{"compound": "In2ZnAg2S5", "space_group": "Cm, No. 8", "method": "the study of doping limits (r2SCAN, against HSE06's band edges)", "EC − EF at the n-type doping limit [eV]": 0.147}
{"compound": "zinc-blende ZnO", "method": "the study of doping limits (r2SCAN, against HSE06's band edges)", "EC − EF at the n-type doping limit [eV]": -2.07, "p-type pinning energy relative to the VBM [eV]": -0.01, "lower of the two doping limits, each measured into the gap from its band edge [eV]": -2.07}